Simulation summary

We ran a collision-limit estimate on ωB97M(2)//PBE0-D3(BJ) on the gas-phase reaction InH3(SMe2) → InH3 + Me2S (remark: not checked against measurements) and found that its log10 k_∞ (s⁻¹), upper bound, 200 °C is 9.2, its log10 k_∞ (s⁻¹), upper bound, 300 °C is 10.5 and its log10 k_∞ (s⁻¹), upper bound, 400 °C is 11.3. When the gas-phase reaction InCl2(hfac) → InCl2 + hfac (hfac: hexafluoroacetylacetonato) is calculated with a collision-limit estimate on ωB97M-V//PBE0-D3(BJ) (remark: not checked against measurements), the log10 k_∞ (s⁻¹), upper bound, 200 °C is -19.6, the log10 k_∞ (s⁻¹), upper bound, 300 °C is -12.5 and the log10 k_∞ (s⁻¹), upper bound, 400 °C is -7.5. We ran a collision-limit estimate on ωB97M-V//PBE0-D3(BJ) on the gas-phase reaction SiCp(NMe2)3 → SiCp(NMe2)2 + NMe2 (remark: not checked against measurements) and found that its log10 k_∞ (s⁻¹), upper bound, 200 °C is -24.5, its log10 k_∞ (s⁻¹), upper bound, 300 °C is -16.6 and its log10 k_∞ (s⁻¹), upper bound, 400 °C is -11.0. We ran a collision-limit estimate on ωB97M(2)//PBE0-D3(BJ) on the gas-phase reaction HfCl3(OEt) → HfCl2(OEt) + Cl (remark: not checked against measurements) and found that its log10 k_∞ (s⁻¹), upper bound, 200 °C is -38.6, its log10 k_∞ (s⁻¹), upper bound, 300 °C is -28.8 and its log10 k_∞ (s⁻¹), upper bound, 400 °C is -22.0. We ran a collision-limit estimate on r²SCAN-D4//PBE0-D3(BJ) on the gas-phase reaction [Ba(NEtMe)2]2 → 2 Ba(NEtMe)2 (remark: not checked against measurements) and found that its log10 k_∞ (s⁻¹), upper bound, 200 °C is -1.5, its log10 k_∞ (s⁻¹), upper bound, 300 °C is 2.3 and its log10 k_∞ (s⁻¹), upper bound, 400 °C is 5.0. When the gas-phase reaction SnMe3(iBu) → SnMe3 + iBu is calculated with a collision-limit estimate on CCSD(T)//PBE0-D3(BJ) (remark: not checked against measurements), the log10 k_∞ (s⁻¹), upper bound, 200 °C is -11.8, the log10 k_∞ (s⁻¹), upper bound, 300 °C is -6.3 and the log10 k_∞ (s⁻¹), upper bound, 400 °C is -2.4. When the gas-phase reaction AlCl2(OH) → AlCl(OH) + Cl is calculated with a collision-limit estimate on ωB97M-V//PBE0-D3(BJ) (remark: not checked against measurements), the log10 k_∞ (s⁻¹), upper bound, 200 °C is -37.9, the log10 k_∞ (s⁻¹), upper bound, 300 °C is -28.4 and the log10 k_∞ (s⁻¹), upper bound, 400 °C is -21.7. We ran a collision-limit estimate on ωB97M-V//PBE0-D3(BJ) on the gas-phase reaction GaCl2(NMe2) → GaCl2 + NMe2 (remark: not checked against measurements) and found that its log10 k_∞ (s⁻¹), upper bound, 200 °C is -14.1, its log10 k_∞ (s⁻¹), upper bound, 300 °C is -8.2 and its log10 k_∞ (s⁻¹), upper bound, 400 °C is -4.1.